Calculated properties

When a slab model of the monoclinic HfO2 (100) surface (P21/c, free-standing, 6 cation layers) (after adsorption of 1 HF per 27 Å² on each of the two surfaces) is calculated with LDA on r2SCAN+rVV10 geometries (remark: not checked against measurements; sensitive to the arrangement of H), the vacuum-level difference ΔE_vac between the two sides (absolute value) is 0.00 eV.
When a slab model of the monoclinic ZrO2 (-111) surface (P21/c, free-standing, 5 cation layers) (after adsorption of 1 H2O per 44 Å² on each of the two surfaces) is calculated with r2SCAN+rVV10 (remark: not checked against measurements; sensitive to the arrangement of H), the vacuum-level difference ΔE_vac between the two sides (absolute value) is 0.00 eV and the IE shift vs. bare film (from bulk E_v, avg. of both faces) is -0.67 eV.
We ran r2SCAN+rVV10 on a slab model of the monoclinic Hf0.5Zr0.5O2 (-111) surface (P21/c, free-standing, 2 cation layers) (alternating Hf/Zr layers, coverage of 4 H2O per 44 Å² surface cell on each side) (remark: not checked against measurements; some molecules are loosely bound and turn easily; sensitive to the arrangement of H) and found that its vacuum-level difference ΔE_vac between the two sides (absolute value) is 0.01 eV and its IE shift vs. bare film (from bulk E_v, avg. of both faces) is -1.57 eV.
We ran PBEsol on r2SCAN+rVV10 geometries on a freestanding rutile-type TiO2 (P42/mnm) nanosheet with (110) faces and a thickness of 4 cation layers ((2×1) surface cell of 38 Å², 4 H2O adsorbed per side) (remark: not checked against measurements; some molecules are loosely bound and turn easily; sensitive to the arrangement of H) and found that its vacuum-level difference ΔE_vac between the two sides (absolute value) is 0.01 eV.
We ran r2SCAN+rVV10 on a substrate-free alpha-Ga2O3 film (R-3c corundum) with (0001) orientation and 6 layers of cations (planes indexed using lattice constants 5.0, 5.0, 13.4 Å, after adsorption of 1 H2O on each face of the 22 Å² cell) (remark: not checked against measurements; sensitive to the arrangement of H) and found that its vacuum-level difference ΔE_vac between the two sides (absolute value) is 0.01 eV and its IE shift vs. bare film (from bulk E_v, avg. of both faces) is 0.77 eV.
When a free-standing (101) film of 6 cation layers cut from rutile (P42/mnm) GeO2 (2×1 cell, with 1 NH3 taken up on each face per 46 Å² cell) is calculated with PBEsol on r2SCAN+rVV10 geometries (remark: not checked against measurements; sensitive to the arrangement of H), the vacuum-level difference ΔE_vac between the two sides (absolute value) is 0.00 eV.
When a free-standing (11-20) film of 6 cation layers cut from α (corundum, R-3c) Al2O3 (indexed on a 4.8 × 4.8 × 13.0 Å cell, with 2 × (O replaced by NH) on each face per 36 Å² cell) is calculated with PBEsol on r2SCAN+rVV10 geometries (remark: not checked against measurements; sensitive to the arrangement of H), the vacuum-level difference ΔE_vac between the two sides (absolute value) is 0.00 eV.
When the 6-cation-layer free-standing (10-10) slab of hexagonal wurtzite GaN (P63mc) ((2×1) surface cell of 33 Å², 3 H2O adsorbed per side) is calculated with LDA on r2SCAN+rVV10 geometries (remark: not checked against measurements; some molecules are loosely bound and turn easily; sensitive to the arrangement of H), the vacuum-level difference ΔE_vac between the two sides (absolute value) is 0.00 eV.
When a freestanding MgO thin film with (110) surfaces and 10 cation layers derived from the Fm-3m rocksalt structure ((2×2) surface cell of 50 Å², 2 NH3 adsorbed per side) is calculated with PBEsol on r2SCAN+rVV10 geometries (remark: not checked against measurements; sensitive to the arrangement of H), the vacuum-level difference ΔE_vac between the two sides (absolute value) is 0.01 eV.
We ran r2SCAN+rVV10 on a free-standing (11-20) film of 10 cation layers cut from wurtzite (P63mc) AlN (with 1 H2O taken up on each face per 27 Å² cell) (remark: not checked against measurements; sensitive to the arrangement of H) and found that its vacuum-level difference ΔE_vac between the two sides (absolute value) is 0.00 eV and its IE shift vs. bare film (from bulk E_v, avg. of both faces) is 0.15 eV.
We ran LDA on r2SCAN+rVV10 geometries on the 10-cation-layer free-standing (11-20) slab of hexagonal wurtzite ZnO (P63mc) (after adsorption of 4 H2O per 29 Å² on each of the two surfaces) (remark: not checked against measurements; some molecules are loosely bound and turn easily; sensitive to the arrangement of H) and found that its vacuum-level difference ΔE_vac between the two sides (absolute value) is 0.00 eV.
When a free-standing (100) film of 6 cation layers cut from cubic (fluorite, Fm-3m) CeO2 (with 1 NH3 taken up on each face per 29 Å² cell) is calculated with HSE06 on r2SCAN+rVV10 geometries (remark: not checked against measurements; sensitive to the arrangement of H), the vacuum-level difference ΔE_vac between the two sides (absolute value) is 0.00 eV and the IE shift vs. bare film (from bulk E_v, avg. of both faces) is -1.17 eV.